AlBa2O6Ru (space group Fm-3m) | DFT-HSE06 (remark: not the ground state) | calculated bandgap 1.88 eV
AgVZr (space group P4/nmm) | SG4 | calculated bandgap 0.00 eV
HfIn (space group P2_1/m) | DFT-HSE06 | calculated bandgap 0.00 eV
Pt2AuCu2 (space group C2/m) | rev-vdW-DF2 | calculated bandgap 0.00 eV